BiSbTa2Se8, sheet; PBE (remark: doubtful: it includes the strain energy of another functional's geometry); enthalpy of mixing from the two-dimensional end members SbTaSe4 and BiTaSe4 of the same structure type: 0.830 meV/atom